Calculated properties

Crystal & Space group & System & Functional & Result \\
\hline
Ag2AlCuSc4 & R-3m & - & DFT-r2SCAN & lattice constant a 4.773 Å; unit-cell parameter c 23.29 Å \\
TlIn4I5 & Immm & (100) surface, 4.8 Å film & DFT-HSE06 & γ_surf 0.07 J m-2 \\